r2SCAN+D4 run on Al8Sb5As3 [R3] finished: volume = 24.5 Å³/atom
HSE06 hybrid DFT run on Cu2GaAlS2Se2 [C2] finished: calculated smallest direct gap = 2.182 eV
vdW-DF2 run on ZnSr2Mg [P4/mmm] finished: bulk modulus = 20 GPa
r2SCAN+rVV10 run on HgMnMg2Te4 [P3m1], at the lattice parameters of Mg2CdHgTe4 finished: largest spin moment on one atom = 4.596 μB
HSE06 hybrid DFT run on wurtzite AlN [P63mc], -0.75% biaxial strain in the (11-20) plane finished: calculated smallest direct gap = 5.680 eV; vs observed: unstrained AlN (wurtzite, P63mc): band gap 6.02 eV (298 K)
HSE06 hybrid DFT run on Ag5W [R32] finished: elastic constant C33 = 187.9 GPa, elastic constant C44 = 18.46 GPa, Poisson's ratio (Hill average) = 0.373, longitudinal speed of sound in a polycrystal = 3.833 km/s, transverse speed of sound in a polycrystal = 1.724 km/s, elastic Debye temperature = 225.0 K
DFT-LDA run on VNiSb [F-43m], at 2.5 GPa finished: volume = 15.6 Å³/atom
HISS run on Ti3Ga [Pm-3m] finished: density of states within about 0.2 eV of the Fermi level = 0.645 states/eV per atom
MACE-MPA-0 (machine-learned potential) run on Ni2Ir2WMo3 [Fmm2] finished: shear modulus (Hill average) = 119.4 GPa, Young's modulus (Hill average) = 314.1 GPa, highest zone-centre vibration of the computed cell = 192.5 cm⁻¹, energy of mixing from Mo2IrNi and W2IrNi in the Pmmm structure = -0.178 meV/atom, Poisson's ratio (Hill average) = 0.315, longitudinal speed of sound in a polycrystal = 5.556 km/s
MACE-MPA-0 (machine-learned potential) run on Ti2WZr [Fm-3m] (remark: without LO-TO splitting) finished: highest zone-center phonon frequency = 193 cm-1
r2SCAN meta-GGA run on Sr4GeS5 [I4], pressurized to 2 GPa (remark: without LO-TO splitting) finished: highest zone-center phonon frequency = 272 cm-1
DFT-LDA run on Ga2CoRh3 [P-3m1] (remark: doubtful: it includes the strain energy of another functional's geometry) finished: formation energy = -0.41 eV/atom